Calculated properties

[DD-RSH-CAM] ordered Mg₀.₇₅Cd₀.₂₅Te (No. 215), substitutional Br impurity at the Te site (Br_Te), chemically ordered alloy: nearest-neighbor Br-Mg distance (charge state -1) = 2.57 angstrom, displacement of Br from the lattice site in charge state -1 = 0.87 angstrom